SiBr3CH3 on the (110) surface of molybdenum; rev-vdW-DF2 (remark: this method missed its lab check on binding energies); ΔG of adsorption at 200 °C and a pressure of 10 Pa, harmonic adsorbate model 0.24 eV; ΔG of adsorption at 300 °C and a pressure of 10 Pa, harmonic adsorbate model 0.49 eV; ΔG of adsorption at 400 °C and a pressure of 10 Pa, harmonic adsorbate model 0.73 eV